Simulation summary

Crystal & Space group & Case & Functional & Remark & Result \\
\hline
unpassivated silicon (100) in the p(2×2) tilted-dimer structure & - & surface Si atom (bonded to 3 Si, and to As of the adsorbate; 0.2 Å below the adsorbate-free surface's top heavy atom) beside reacted AsH3 (split into AsH2 (on Si) and H (on Si)), surface coverage 0.85 nm⁻² & r2SCAN ΔSCF on r2SCAN+rVV10 geometries & its lab check passed, but had no case like this; other products may be lower & core-level Si 2p3/2 binding energy (from the vacuum level of the adsorbate-free surface, calibrated to one measured line) 104.19 eV; core-level Si 2p3/2 binding-energy shift (relative to the substrate's own line) -0.05 eV; initial-state part of the Si 2p3/2 shift (relative to the substrate's own line) -0.07 eV; final-state (screening) part of the Si 2p3/2 shift (relative to the substrate's own line) 0.02 eV \\
Cl substituting for Cu at the metastable form of the coincidence interface of Al-terminated θ-CuAl2(001) with N-terminated WC-type TaN(0001) & - & solute coverage 1 atom per 1.08 nm², 3:15 coincidence cell, 15° rotation, TaN strained 0.1% and -3.7% & r2SCAN meta-GGA & this method missed its lab check; an idealized interface, with no sites tried inside the TaN; the clean interface may be only metastable; a lower structure may exist; the fracture surfaces are metastable; a lower, rearranged form isn't counted; the conductor would break within itself first & Rice-Wang change in the work of separation per solute atom (negative if embrittling) (solute on the CuAl2 fracture surface) -1.32 eV; change in the work of separation per area (solute on the CuAl2 fracture surface) -0.20 J/m² \\
reaction cyclo[CH(Si)CHCHCHCH]* → (Cp)* + Si* on Si-terminated MnP-type RhSi(011) (axes b < a < c) & - & - & r2SCAN+rVV10//rev-vdW-DF2 & the same calculation in rev-vdW-DF2 missed its lab check & activation barrier from the adsorbed reactant 0.43 eV \\
tantalum heminitride (Ta$_{2}$N) & P-31m, trigonal & manganese atom occupying a nitrogen lattice site, most stable of the symmetry-inequivalent sites & r2SCAN meta-GGA & not checked against measurements & solution energy (against bulk Mn and N2) 7.13 eV \\
the gas-phase ion-pair formation e⁻ + SiH2FBr → SiHFBr⁺ + H⁻ + e⁻ & - & - & B2GP-PLYP-D3(BJ)//ωB97X-D3(BJ) & not checked against measurements & thermochemical threshold energy at 0 K 11.23 eV \\
Ni2Si & Pnma & F trapped at a vacancy of Si, F next to 10 Ni & RPBE on rescaled r2SCAN geometries & not checked against measurements & binding energy of interstitial F to the vacancy (positive if they attract, without zero-point energy) 1.87 eV; binding energy of interstitial F to the vacancy (positive if they attract, with zero-point energy from r2SCAN) 1.91 eV \\
cubic titanium(IV) carbide & - & indium atom occupying a titanium lattice site & r2SCAN meta-GGA & not checked against measurements & isotropic principal value of the elastic dipole (positive if it expands the crystal) 12.1 eV \\
tetragonal (P42/nmc) Hf0.5Zr0.5O2 with Sr on 3.12% of the cation sites and compensating vacancies on 1.56% of the O sites & - & clamped to the polar phase's (111) plane at +3% biaxial strain, in its own lowest orientation, one quasi-random Zr16Hf15SrO63 cell & DFT-LDA & not checked against measurements; the tetragonal cell is distorted, and is tetragonal only on average & shortest edge of the pseudocubic cell 5.082 Å; middle edge of the pseudocubic cell 5.107 Å; longest edge of the pseudocubic cell 5.173 Å \\